Simulation summary

crystal & symmetry & theory & result \\
\hline
Ba2CrO5 & C2/m & DFT (r2SCAN) & mean Bader basin volume (Ba) 25.8 Å³; mean Bader basin volume (Cr) 7.3 Å³; mean Bader basin volume (O) 17.3 Å³ \\
MnAsSe & Pmn2₁ & DFT (r2SCAN) & mean Bader basin volume (Mn) 12.0 Å³; mean Bader basin volume (As) 23.8 Å³; mean Bader basin volume (Se) 25.7 Å³ \\
Sc₄Ni₂PtCu & R3̄m & DFT (r2SCAN) & mean Bader basin volume (Sc) 10.8 Å³; mean Bader basin volume (Ni) 20.3 Å³; mean Bader basin volume (Pt) 27.2 Å³; mean Bader basin volume (Cu) 20.8 Å³ \\
RbPb₂PuO₆ & R3 & r²SCAN+U & mean Bader basin volume (Rb) 25.3 Å³; mean Bader basin volume (Pb) 23.4 Å³; mean Bader basin volume (Pu) 13.4 Å³; mean Bader basin volume (O) 16.4 Å³ \\
Ba₃In₇Sn₄ & C2/m & DFT (r2SCAN) & mean Bader basin volume (Ba) 29.4 Å³; mean Bader basin volume (In) 29.7 Å³; mean Bader basin volume (Sn) 34.9 Å³ \\
BiInSe₂ & R3m & r²SCAN+rVV10 & mean Bader basin volume (Bi) 24.0 Å³; mean Bader basin volume (In) 29.4 Å³; mean Bader basin volume (Se) 31.8 Å³ \\
CsCrPuO₆ & Imma & r²SCAN+U & mean Bader basin volume (Cs) 35.3 Å³; mean Bader basin volume (Cr) 6.8 Å³; mean Bader basin volume (Pu) 13.1 Å³; mean Bader basin volume (O) 13.9 Å³ \\
Zr3Ag & Imm2 & DFT (r2SCAN) & mean Bader basin volume (Zr) 20.7 Å³; mean Bader basin volume (Ag) 24.6 Å³ \\
Y₂CuSn & Amm2 & DFT (r2SCAN) & mean Bader basin volume (Y) 18.0 Å³; mean Bader basin volume (Cu) 28.3 Å³; mean Bader basin volume (Sn) 36.0 Å³ \\
Y₄Ru₂Au & R3̄m & DFT (r2SCAN) & mean Bader basin volume (Y) 16.9 Å³; mean Bader basin volume (Ru) 33.3 Å³; mean Bader basin volume (Au) 26.8 Å³ \\
PdCuSi & P4/nmm & DFT (r2SCAN) & mean Bader basin volume (Pd) 16.6 Å³; mean Bader basin volume (Cu) 11.2 Å³; mean Bader basin volume (Si) 12.3 Å³ \\
NaAg₂AlF₆ & R3̄ & DFT (r2SCAN) & mean Bader basin volume (Na) 7.4 Å³; mean Bader basin volume (Ag) 18.6 Å³; mean Bader basin volume (Al) 3.0 Å³; mean Bader basin volume (F) 12.7 Å³ \\
KLiRhF₅ & C2/c & DFT (r2SCAN) & mean Bader basin volume (K) 18.9 Å³; mean Bader basin volume (Li) 3.1 Å³; mean Bader basin volume (Rh) 12.1 Å³; mean Bader basin volume (F) 15.5 Å³ \\
Fe₃Ni₁₂Si & P4/mmm & DFT (r2SCAN) & mean Bader basin volume (Fe) 10.1 Å³; mean Bader basin volume (Ni) 10.9 Å³; mean Bader basin volume (Si) 11.0 Å³ \\
HfMn4Al8 & I4/mmm & DFT (r2SCAN) & mean Bader basin volume (Hf) 16.1 Å³; mean Bader basin volume (Mn) 18.4 Å³; mean Bader basin volume (Al) 12.8 Å³ \\
MgGaAlGe & Pm & DFT (r2SCAN) & mean Bader basin volume (Mg) 6.4 Å³; mean Bader basin volume (Ga) 23.7 Å³; mean Bader basin volume (Al) 14.8 Å³; mean Bader basin volume (Ge) 29.0 Å³ \\
C₁₆H₁₂CoN₆S₂ & C2/c & r²SCAN+rVV10 & mean Bader basin volume (Co) 9.2 Å³; mean Bader basin volume (C) 10.4 Å³; mean Bader basin volume (N) 16.8 Å³; mean Bader basin volume (H) 5.5 Å³; mean Bader basin volume (S) 30.5 Å³ \\
SrPtAs & P6₃/mmc & DFT (r2SCAN) & mean Bader basin volume (Sr) 18.6 Å³; mean Bader basin volume (Pt) 27.9 Å³; mean Bader basin volume (As) 24.5 Å³ \\
SrYS₂ & P4/mmm & DFT (r2SCAN) & mean Bader basin volume (Sr) 17.1 Å³; mean Bader basin volume (Y) 16.9 Å³; mean Bader basin volume (S) 30.6 Å³ \\
Hf₃TaFe₈ & R3m & DFT (r2SCAN) & mean Bader basin volume (Hf) 14.0 Å³; mean Bader basin volume (Ta) 16.7 Å³; mean Bader basin volume (Fe) 14.0 Å³ \\
Sc₃SbP & Pmmn & DFT (r2SCAN) & mean Bader basin volume (Sc) 13.2 Å³; mean Bader basin volume (Sb) 39.6 Å³; mean Bader basin volume (P) 30.0 Å³ \\
Ti2NbMo & C2/m & DFT (r2SCAN) & mean Bader basin volume (Ti) 13.6 Å³; mean Bader basin volume (Nb) 19.9 Å³; mean Bader basin volume (Mo) 20.5 Å³ \\
Ti₄VGe₃ & I4/mcm & DFT (r2SCAN) & mean Bader basin volume (Ti) 11.5 Å³; mean Bader basin volume (V) 12.4 Å³; mean Bader basin volume (Ge) 21.6 Å³ \\
C₁₃H₁₆N₄O₄S & P1̄ & r²SCAN+rVV10 & mean Bader basin volume (C) 9.2 Å³; mean Bader basin volume (H) 5.2 Å³; mean Bader basin volume (O) 17.2 Å³; mean Bader basin volume (N) 11.8 Å³; mean Bader basin volume (S) 33.3 Å³ \\